First-principles data

1. Zn2AsI (I-42d): r2SCAN+rVV10 bulk elastic modulus 43 GPa
2. BiFeO3(11-20) (R3c) on a MgAl2O4(110) (Fd-3m) substrate: r2SCAN+rVV10 with HSE06 band edges valence band offset (BiFeO3 relative to MgAl2O4) 1.48 eV, conduction band offset (BiFeO3 relative to MgAl2O4) -2.41 eV